{"formula": "orthorhombic BaPtBiAs", "sg": "Cmcm", "xc": "r2SCAN+rVV10", "mean Bader basin volume (Ba) [Å³]": 26.8, "mean Bader basin volume (Pt) [Å³]": 23.2, "mean Bader basin volume (Bi) [Å³]": 37.5, "mean Bader basin volume (As) [Å³]": 19.9}
{"formula": "tetragonal Li4SrIn8", "sg": "I4/mmm", "xc": "r2SCAN", "field gradient Vzz (Li) [×10²¹ V/m²]": 0.02, "field gradient Vzz (Sr) [×10²¹ V/m²]": 1.75, "field gradient's asymmetry (Sr)": 0.00, "quadrupole coupling size (Sr) [MHz]": 12.9, "highest NQR line (Sr) [MHz]": 2.15}
{"formula": "orthorhombic Pd2Pt2P", "sg": "Ccc2", "xc": "r2SCAN", "colour CIELAB (L*)": 79, "colour CIELAB (a*)": 1, "colour CIELAB (b*)": 8, "colour CIELAB (C*)": 8}
{"formula": "monoclinic Rh6PtZn", "sg": "C2/m", "xc": "r2SCAN", "reflectance (450 nm) [%]": 74, "reflectance (550 nm) [%]": 78, "reflectance (633 nm) [%]": 80, "reflectance (650 nm) [%]": 80}
{"formula": "orthorhombic Sc5MnCo6", "sg": "Immm", "xc": "r2SCAN", "states at the Fermi level per eV per atom of its element (Sc 3d)": 0.25, "states at the Fermi level per eV per atom of its element (Mn 3d)": 0.29, "states at the Fermi level per eV per atom of its element (Co 3d)": 0.26}
{"formula": "C6H11N3O6", "sg": "P-1", "xc": "r2SCAN+rVV10", "energy of formation [eV per atom]": -0.44}
{"formula": "orthorhombic Ca2Ag4In3", "sg": "Cmce", "xc": "r2SCAN", "states at the Fermi level per eV per atom of its element (Ca 3d)": 0.37, "states at the Fermi level per eV per atom of its element (Ag 4d)": 0.049, "states at the Fermi level per eV per atom of its element (In 5s)": 0.054, "states at the Fermi level per eV per atom of its element (In 5p)": 0.57}
{"formula": "monoclinic CrTiVS4", "sg": "Cm", "xc": "r2SCAN", "gap slope with pressure [meV/GPa]": -13.4, "calculated gap slope with log volume [eV]": 1.03, "calculated least direct gap slope with log volume [eV]": 1.10, "log moment slope with log volume": 0.73, "hydrostatic bulk modulus [GPa]": 76.6}